Simulation summary

1. strontianite (SrCO3) [Pnma, no. 62]: GGA-PBEsol computed energy gap 4.35 eV
2. Fe2NiSi [F-43m, no. 216], pressure: 10 GPa: GGA-PBEsol computed energy gap 0.00 eV
3. BaPbTi2O6 [I4mm], +2% biaxial strain in the (110) plane: GGA-PBE computed energy gap 2.17 eV
4. Ti2Sn3S10 [C2/m], +0.75% uniaxial strain along [010]: PBE+D3(BJ) computed energy gap 0.51 eV
5. PbSnCl4 [R-3m, no. 166]: r²SCAN+rVV10 computed energy gap 2.46 eV
6. ordered Hf0.25Ti0.75O2 [Cm, no. 8], -1.5% isotropic strain within the (001) plane: GGA-PBE computed energy gap 2.32 eV
7. ordered Ge0.25Si0.75O2 [P3, no. 143], +1.6% [0001] uniaxial strain, lateral dimensions fixed: LDA computed energy gap 4.74 eV
8. SnC [P63mc]: HSE06@PBE computed energy gap 1.60 eV
9. RbVCrO6 [Imma, no. 74]: PBE+rVV10L computed energy gap 0.71 eV
10. MgTiO3 [C2/c, no. 15]: optB88-vdW computed energy gap 3.91 eV; vs measured: MgTiO3 (R-3): band gap 3.7 eV (298 K)
11. ordered In0.75Al0.25N [P3m1, no. 156]: GGA-PBE computed energy gap 0.27 eV
12. Ni2RhCo [Fm-3m, no. 225]: GGA-PBE computed energy gap 0.00 eV
13. ordered WS1.75Se0.25 [P3m1, no. 156], +2.4% axial strain in the [1-100] direction: PBE0@PBE computed energy gap 1.79 eV
14. ordered Cd0.5Zn0.5ClBr [Cm, no. 8], +2% isotropic strain within the (100) plane: PBE+D3(BJ) computed energy gap 2.95 eV
15. LaAsTe [Pnma, no. 62], +2.4% isotropic strain within the (001) plane: r²SCAN (remark: doubtful: the gap is so narrow that the bands may be crossed or inverted) computed energy gap 0.14 eV
16. Sb2GeO5 [Cmc2_1, no. 36]: HSE06@PBE computed energy gap 3.38 eV